BaYAgO3 (C2/m) by HSE06 -> calculated band gap 2.11 eV
TiNbB2Cl2 (P3m1), wavelength: 633, thickness: 10 by PBEsol, for the best-conducting or the mean polarisation -> energy of the lowest plasmon for the best-conducting or the mean polarisation 9.40 eV
RbBiS2 (R-3m) by r2SCAN+rVV10 -> density 5.25 g/cm³, energy above competing phases -54 meV/atom, cohesive energy 3.32 eV/atom
PaPt4Ge12 (Im-3) by r2SCAN -> energy of formation -0.33 eV per atom
TaO2F (P4/mmm) by derived from perturbation theory for the dielectric response (r2SCAN) -> largest principal refractive index 2.22, largest principal Born charge of Ta 9.95 e
Li2CuN (P-3m1) by r2SCAN -> volume 10.7 Å³ per atom
MgPdP (P-62m) by r2SCAN -> width of the clear window above the lowest plasmon 0.00 eV, width of the hyperbolic range of photon energy 0.00 eV, chroma C* 15, lightness L* 61, redness a* -8, yellowness b* -12
Na2Ti6O13 (C2/m) by HSE06 -> net moment 0.00 μB per atom
KNaSO4 (P3m1) by r2SCAN -> calculated band gap 6.01 eV
B2 CoAl (Pm-3m) by r2SCAN -> volume 11.4 Å³ per atom
LuNiAs (P-62m) by r2SCAN -> density 10.37 g/cm³, energy above competing phases 135 meV/atom, cohesive energy 4.94 eV/atom, states at Fermi level 0.17 per eV per atom
Ca2TiO4 (Pbam) by r2SCAN -> mean electron mass 2.36 electron masses
Cs2YInBr6 (P2_1/c) by r2SCAN+rVV10 -> density 4.05 g/cm³, energy above competing phases 26 meV/atom, cohesive energy 3.60 eV/atom
NbOs (P4/mmm) by PBEsol -> energy of formation -0.11 eV per atom
BaSrHg (I4mm) by PBEsol -> logarithmic mean energy of the phonons that couple 6.4 meV, product of λ and the phonons' mean square energy 20 meV²
SrCa(TeO3)2 (P21/c) by r2SCAN -> electronic permittivity by r2SCAN 3.60
RaGeO3 (C2/c) by r2SCAN+rVV10 -> density 5.99 g/cm³, energy above competing phases -5 meV/atom, cohesive energy 5.33 eV/atom
ZnTe (P6_422) by HSE06 -> calculated least direct gap 1.44 eV [experimental value: ZnTe (F-43m): band gap 2.26 eV (298 K)]
Ba3B2C4N4 (C2/m) by r2SCAN+rVV10 -> lowest optical vibration 51 cm⁻¹, highest vibration at Γ, with the longitudinal shift 1992 cm⁻¹, total width of the hyperbolic ranges 285 cm⁻¹, lowest polar vibration 75 cm⁻¹
YHPo (P-6m2), temperature: 300, bands: hse06, carriers: holes, doping: 19 by strained cells' levels (r2SCAN, without spin-orbit coupling) -> holes' deformation potential 2.1 eV
As8O11 (P1) by r2SCAN -> energy of formation -1.17 eV per atom
K2ZnSnSe4 (I-4) by the Wannier-Mott model (on r2SCAN's masses and permittivity) -> radius of the exciton by the Wannier-Mott model 12.8 Å, binding energy of the exciton by the Wannier-Mott model 0.110 eV
BaAuAs (Cmcm) by r2SCAN+rVV10 -> net moment 0.00 μB per atom
β-CdC2O4 by r2SCAN -> static permittivity 6.8